Simulation summary

compound	symmetry	system	functional	remark	low-field ordinary Hall constant at 295 K for a field applied along the a direction (positive if hole-like) [×10⁻¹⁰ m³/C]	normal Hall coefficient at 295 K in a weak magnetic field parallel to c (negative for n-type conduction) [×10⁻¹⁰ m³/C]	ordinary Hall coefficient R0 in the weak-field limit at 295 K, averaged over directions (negative for electron-like carriers) [×10⁻¹⁰ m³/C]
ScAuSi	#187	r2SCAN-relaxed structure	LAK + Boltzmann transport with a constant mean free path	the same calculation in r2SCAN missed its lab check; a component's sign depends on the scattering that is assumed	-30.7	63.5	0.732